PBEsol gives Li9BiSb2 (No. 71) (remark: doubtful) an electron effective mass of 0.36 mₑ. optB86b-vdW predicts that CuAuAg4 (No. 12) has an average DOS within approximately ±0.2 eV of the Fermi level of 0.274 states/eV per atom. LDA predicts that Ag2GaBSeS3 (No. 1) has a V/N of 18.5 Å³/atom. PBEsol predicts that Ta2CoAl3 (R-3m) (at 10 GPa) has a phonon-limited in-plane resistivity ρab at room temperature of 32.65 uOhm cm, a phonon resistivity ρph parallel to c at room temperature of 26.50 uOhm cm, an electron-phonon coupling constant λ of 0.345 and an electron mean free path at room temperature of 4.444 nm. HSE06 gives CaGeCl4 (No. 12) a calculated E_gap of 3.88 eV. HSE06 predicts that PdNi2InSb (No. 156) has a lowest ω_opt(Γ) (< 0 if imaginary) of 89.63 cm⁻¹. AM05 gives Lu2AgC (R-3m) a formation energy from the elements of -0.27 eV/atom. r2SCAN gives FrLiHgS2 (No. 119) (remark: without LO-TO splitting) a top zone-centre optical mode of 292 cm⁻¹.